| compound | symmetry | case | functional | remark | vacuum work function [eV] |
|---|---|---|---|---|---|
| Y2TeS | R3m | (11-20) surface, 9.9 Å film | BLYP | - | 3.00 |
| Hf4ZrFe5 | No. 123 | (101) face, 9.1 Å film | PBEsol | - | 3.83 |
| Cr2Pd6Ni | Fmmm | (010) surface, 11.1 Å film | PBEsol | not the ground state | 4.87 |
| Y2HfGa2 | No. 127 | (100) face, 14.5 Å film | r2SCAN | - | 3.20 |